Simulation summary

Crystal; System; Method; Ga-L bond length in the reactant (L = leaving ligand, bound through N) [Å]; Total Wiberg-Mayer bond order to the dissociating ligand; Reciprocal of the compliance constant of the bond that breaks [N/m]; Bader charge of the leaving ligand in the reactant [e]; Vertical bond dissociation energy, electronic energy only [kJ/mol]
gas-phase reaction Ga(NEt2)3 → Ga(NEt2)2 + NEt2; -; PBE0-D3(BJ); 1.829; 0.94; 324; -0.56; 326
gas-phase reaction Ga(NiPr2)3 → Ga(NiPr2)2 + NiPr2; -; PBE0-D3(BJ); 1.848; 0.86; 313; -0.58; 307
gas-phase reaction GaMe2(NSi2H6) → GaMe2 + NSi2H6; NSi2H6: disilylamido; PBE0-D3(BJ); 1.865; 0.87; 278; -0.61; 431
the gas-phase reaction GaH2(NEtMe) → GaH2 + NEtMe; -; PBE0-D3(BJ); 1.811; 1.08; 374; -0.52; 348
gas-phase reaction GaH3(py) → GaH3 + pyridine; py: pyridine; PBE0-D3(BJ); 2.117; 0.45; 94; 0.10; 120
gas-phase reaction GaEt3(NHMe2) → GaEt3 + HNMe2; -; PBE0-D3(BJ); 2.174; 0.40; 74; 0.11; 112
the gas-phase reaction GaH2(hmds) → GaH2 + hmds; hmds: bis(trimethylsilyl)amido; PBE0-D3(BJ); 1.839; 1.00; 320; -0.55; 414